| compound | symmetry | case | method | remark | result |
|---|---|---|---|---|---|
| ZnGaSnSb3 | No. 44 | - | PET-OMAD-S (machine-learned potential) | - | ΔHf -0.03 eV atom⁻¹ |
| Ba2N6BrF | No. 6 | - | MS0 | - | CBM effective mass 0.95 mₑ |
| Sc2MnMoO6 | R3 | - | HSE06 | doubtful: the run may have ended in a false, metastable or unconverged electronic or spin state | net magnetic moment μ 0.50 μB/atom |
| Fe14AlSn | No. 65 | +2% biaxial strain parallel to (010) | PBEsol | - | mean atomic volume 11.9 Å³ per atom |
| CsInMo2O8 | No. 164 | uniaxial [11-20] strain of +1.2% | HSE06 | - | mean transverse strain ε_trans -0.371 % |
| NbCoNiCu | No. 47 | - | LDA | - | electronic density of states near the Fermi level (within about 0.2 eV) 1.226 states/eV per atom; mean Fermi velocity ⟨vF⟩ 2.199 10⁵ m/s |
| Y2Ni2CGe2 | No. 12 | pressurized to 16 GPa | r2SCAN | - | d_max from Ge to its first coordination shell 2.354 Å; ΔV/V0 -10.25 % |
| CuZrF6 | P21/c | - | SevenNet-l3i5 (machine-learned potential) | - | mean atomic volume 14.8 Å³ per atom |
| HfAgSiAs | No. 129 | - | LDA | - | mean atomic volume 16.8 Å³ per atom |
| COS | R3m | at 4.5 GPa | r²SCAN-L | - | directionally averaged hole effective mass (harmonic mean) 2.880 mₑ |
| Mn3Fe2Ni | No. 156 | - | AM05 | - | electronic density of states near the Fermi level (within about 0.2 eV) 1.581 states/eV per atom; spin polarization near the Fermi level -9.42 %; maximum local spin moment 2.974 μ_B |
| Al3As2Sb | No. 164 | - | OFR2 | - | mean atomic volume 19.8 Å³ per atom |
| FeCo4Cu8 | No. 12 | pressurized to 8 GPa | HSE06 | - | electronic density of states near the Fermi level (within about 0.4 eV) 0.276 states/eV per atom; spin polarization near the Fermi level -25.43 %; maximum local spin moment 3.229 μ_B |
| VIn3O6 | No. 146 | spin-polarized, FM | PBEsol | doubtful: the average over energy may be far from the value at the Fermi level itself, and can even change the other way | electronic density of states near the Fermi level (within about 0.4 eV) 0.367 states/eV per atom |
| Tl4CdHgS4 | P2/m | - | r2SCAN | doubtful | CBM effective mass 0.35 mₑ |
| Pt3Al | No. 59 | - | EAM (force field) | - | mean atomic volume 15.2 Å³ per atom |
| CaCoPdGe2 | No. 119 | - | PBEsol | - | polycrystalline shear wave velocity 2.560 km/s; Debye temperature derived from elastic moduli 330.9 K |
| alpha-Ga4GeO8 | - | uniaxial [010] strain of +3% | GFN1-xTB (tight binding) | - | strain-induced change in total energy 5.049 meV atom⁻¹; σ_uniaxial (tensile > 0) 4.595 GPa |
| MoSiC2 | P-4m2 | at 5 GPa | PBEsol | - | electronic density of states near the Fermi level (within about 0.2 eV) 0.669 states/eV per atom; mean Fermi velocity ⟨vF⟩ 3.942 10⁵ m/s |
| ScBi3Fe2O9 | No. 12 | - | HISS | - | net magnetic moment μ 0.67 μB/atom |
| Co2BiO6 | No. 162 | - | LDA | - | net magnetic moment μ 0.17 μB/atom |
| Pb2AlNbO6 | No. 225 | - | vdW-DF2 | - | frequency of the lowest Γ-point optical mode (negative values denote imaginary frequencies) 37.96 cm^-1 |
| In2Al4As3P3 | No. 156 | - | LDA | - | CBM effective mass 0.34 mₑ |
| IrPTe | No. 14 | - | r2SCAN | - | mean atomic volume 19.3 Å³ per atom |
| VCu3 | No. 225 | - | r2SCAN | - | ΔHf 0.17 eV atom⁻¹ |
| Cr2Pd3Pt3 | No. 69 | NSP calculation | HSE06 | doubtful: it includes the strain energy of another functional's geometry | energy difference ΔE relative to the ferromagnetically initialised solution 2262 meV per Cr atom |
| double perovskite LiLa2NbO6 | - | - | r²SCAN+D3(BJ) | - | ΔHf -3.37 eV atom⁻¹ |
| Y3AsS | No. 11 | at the lattice parameters of Sc3AsS | HSE06 | - | calculated energy gap 0.00 eV |
| IrGa2O6 | No. 58 | - | PBEsol | - | mean atomic volume 10.8 Å³ per atom |
| ScFe2CoC | No. 123 | - | SevenNet-l3i5 (machine-learned potential) | - | mean atomic volume 11.4 Å³ per atom |
| Fe3B | No. 62 | +2% biaxial strain parallel to (010) | r2SCAN | - | net magnetic moment μ 1.83 μB/atom |
| Mg3Cd2HgSe6 | No. 156 | - | LDA | - | directionally averaged hole effective mass (harmonic mean) 0.298 mₑ |